Formula  Space group  Case  Method  Cleavage energy [J/m2]
ScSb3Se4Te2  Pm  sheet, 2 layers  HSE06+D3  0.32
KSnFI2  P21/m, monoclinic  freestanding sheet, 1 ML  rVV10  0.32
Hf2SeTe3  Pm  sheet, 2 layers  rVV10  0.42
RhTeCl  C2/m, monoclinic  freestanding sheet, 2-layer stack  rVV10  0.44